DFT results

Crystal; Case; Method; Remark; Result
HCOO adsorbed on Mo(321) precovered with 6.3 Br per nm²; 1.11 nm² cell; rev-vdW-DF2; -; "total net Bader charge summed over the adsorbate atoms -0.69 e; adsorbate-induced work function change -0.17 eV; highest harmonic wavenumber of the adsorbate 2983 cm-1"
Rh(acac)(CO)2 adsorbed on Rh(111) precovered with 3.8 CO per nm²; 1.57 nm² cell, acac: acetylacetonate; rev-vdW-DF2; -; "total net Bader charge summed over the adsorbate atoms -0.14 e; adsorbate-induced work function change -0.67 eV; highest harmonic wavenumber of the adsorbate 3066 cm-1"
cyclic adsorbate C(CH)CHCHCHCH on the Si termination of HfSi(210) (lattice constants a > c > b); -; rev-vdW-DF2; -; "total net Bader charge summed over the adsorbate atoms -1.54 e; ΔWF on adsorption, 1.07 nm² per adsorbate -0.34 eV; highest harmonic wavenumber of the adsorbate 3146 cm-1"
SiHCl3 adsorbed on Si-terminated PtSi(011) (axes b < a < c) precovered with 3.8 CH3 per nm²; surface cell area 1.58 nm²; rev-vdW-DF2; -; "total net Bader charge summed over the adsorbate atoms -0.05 e; adsorbate-induced work function change 0.20 eV; highest harmonic wavenumber of the adsorbate 2200 cm-1"
SiH3SiHSiH3 on N(CH3)2-covered, Si-terminated NbSi2(10-12) (N(CH3)2 coverage 3.9 nm⁻²); surface cell area 1.53 nm²; rev-vdW-DF2; "the surface itself rearranges; the layer rearranges into a higher form than its reference, and a lower one may exist; an adsorbed state may be short-lived"; "total net Bader charge summed over the adsorbate atoms -0.65 e; adsorbate-induced work function change 0.16 eV; highest harmonic wavenumber of the adsorbate 2151 cm-1"
dicobalt hexacarbonyl tert-butylacetylene adsorbed on hydroxylated β-Ga2O3(010), with 5.8 terminal OH and 5.8 bridging OH per nm²; adsorbed without dissociation, 0.73/nm²; r2SCAN+rVV10; -; "q_ads (Bader, net) -0.02 e; ΔE_vac on adsorption 0.01 eV"
H2O adsorbed on Ir(111) with an Cl precoverage of 7.8 nm⁻²; surface cell area 1.03 nm²; rev-vdW-DF2; "the layer rearranges into a higher form than its reference, and a lower one may exist; the search may have missed a lower arrangement of the layer"; "total net Bader charge summed over the adsorbate atoms 0.11 e; adsorbate-induced work function change -0.28 eV; highest harmonic wavenumber of the adsorbate 3098 cm-1"
CH3CO/NiAl(100) (Al-terminated); -; rev-vdW-DF2; -; "total net Bader charge summed over the adsorbate atoms -2.25 e; ΔWF on adsorption, 1.0 nm² per adsorbate -0.09 eV; highest harmonic wavenumber of the adsorbate 2981 cm-1"
Cu(C2H5) on the (001) face of Al/Cu-terminated η2-CuAl in the b < c < a setting; -; rev-vdW-DF2; -; "total net Bader charge summed over the adsorbate atoms -1.02 e; ΔWF on adsorption, 1.23 nm² per adsorbate -0.10 eV; highest harmonic wavenumber of the adsorbate 2986 cm-1"
acetic acid adsorbed on fluorinated MgO(111), with 13.1 bridging F per nm²; adsorbed without dissociation, 1.09/nm²; r2SCAN+rVV10; -; "q_ads (Bader, net) 0.01 e; ΔE_vac on adsorption -0.07 eV"
Sn(NMe2)4 adsorbed on bare Cu2O(111); adsorbed without dissociation, 0.81/nm²; r2SCAN+rVV10; -; "q_ads (Bader, net) 0.15 e; ΔE_vac on adsorption -0.85 eV"
NH2 on unpassivated amorphous Al2O3; adsorbed without dissociation, 0.90/nm²; r2SCAN+rVV10; one small patch, and a learned potential made the glass; "q_ads (Bader, net) -0.27 e; ΔE_vac on adsorption -0.80 eV; absolute value of the Hirshfeld magnetic moment on the adsorbate 0.62 Bohr magnetons"
NiCl2 on the Ni-terminated (100) surface of δ-Ni2Si (axes b < a < c) bearing 3.8 N(CH3)2 species per nm²; surface cell area 1.05 nm²; rev-vdW-DF2; "the surface itself rearranges; the layer rearranges into a higher form than its reference, and a lower one may exist"; "total net Bader charge summed over the adsorbate atoms -0.94 e; adsorbate-induced work function change 0.28 eV; highest harmonic wavenumber of the adsorbate 254 cm-1"
Ni(cyclo[CCHCHCHCH]) adsorbed on Si-terminated NiSi2(111) precovered with 15.6 Ni per nm²; surface cell area 1.15 nm²; rev-vdW-DF2; -; "total net Bader charge summed over the adsorbate atoms -0.45 e; adsorbate-induced work function change -0.40 eV; highest harmonic wavenumber of the adsorbate 3111 cm-1"
Si3H8 on Ni/Si-terminated NiSi(111) at an EtCp precoverage of 1.9 per nm²; surface cell area 1.54 nm²; rev-vdW-DF2; -; "total net Bader charge summed over the adsorbate atoms -0.18 e; adsorbate-induced work function change 0.00 eV; highest harmonic wavenumber of the adsorbate 2175 cm-1"
SiH4 on Si-terminated IrSi(011) (cell axes b < a < c) pre-covered with 5.7 F/nm²; surface cell area 1.57 nm²; rev-vdW-DF2; "the surface itself rearranges; an adsorbed state may be short-lived; it may split as it lands; the layer has a lower arrangement that the search missed"; "total net Bader charge summed over the adsorbate atoms 0.18 e; adsorbate-induced work function change -0.46 eV; highest harmonic wavenumber of the adsorbate 2240 cm-1"
adsorbed 1,3-cyclohexadiene on Ru(0001) at a CO precoverage of 7.9 nm⁻²; 1.02 nm² cell, chd: 1,3-cyclohexadiene; rev-vdW-DF2; -; "total net Bader charge summed over the adsorbate atoms -0.02 e; adsorbate-induced work function change -0.51 eV; highest harmonic wavenumber of the adsorbate 3173 cm-1"
SiCl4 adsorbed on the Si-terminated TaSi2(10-12) surface precovered with 11.8 Si atoms/nm²; surface cell area 1.53 nm²; rev-vdW-DF2; -; "total net Bader charge summed over the adsorbate atoms -0.04 e; adsorbate-induced work function change -0.08 eV; highest harmonic wavenumber of the adsorbate 591 cm-1"
MgCp2 adsorbed on α-cristobalite SiO2(101) with 4.9 F per nm²; adsorbed without dissociation, 0.61/nm²; r2SCAN+rVV10; -; "q_ads (Bader, net) 0.03 e; ΔE_vac on adsorption -0.14 eV"
Ta((CH3)3CN)(HN(CH3)2)(NH) adsorbed on N-terminated ε-TaN(10-11); -; rev-vdW-DF2; -; "total net Bader charge summed over the adsorbate atoms -0.33 e; ΔWF on adsorption, 1.96 nm² per adsorbate -0.91 eV; highest harmonic wavenumber of the adsorbate 3332 cm-1"
additional H adatom on Al/Ir-terminated IrAl(110) already covered with 7.8 H per nm²; surface cell area 1.02 nm²; rev-vdW-DF2; -; "total net Bader charge summed over the adsorbate atoms -0.20 e; adsorbate-induced work function change -0.09 eV; highest harmonic wavenumber of the adsorbate 1965 cm-1"
ZrCl4/H(1 ML, fcc)/Co(0001); adsorbed without dissociation, 1.19/nm²; r2SCAN+rVV10; -; "q_ads (Bader, net) -0.02 e; work function shift upon adsorption 0.04 eV; absolute value of the Hirshfeld magnetic moment on the adsorbate 0.00 Bohr magnetons"
SiH3(ads) on Si-terminated t-MoSi2(112) (Br precoverage = 6.5 nm⁻²); surface cell area 1.24 nm²; rev-vdW-DF2; "the surface itself rearranges; the layer rearranges into a higher form than its reference, and a lower one may exist; the layer has a lower arrangement that the search missed"; "total net Bader charge summed over the adsorbate atoms 0.16 e; adsorbate-induced work function change -0.27 eV; highest harmonic wavenumber of the adsorbate 2179 cm-1"
CH3CNC(CH)CH2 on the θ-CuAl2(101) surface terminated by Al and Cu; -; rev-vdW-DF2; -; "total net Bader charge summed over the adsorbate atoms -2.34 e; ΔWF on adsorption, 1.41 nm² per adsorbate -0.43 eV; highest harmonic wavenumber of the adsorbate 3034 cm-1"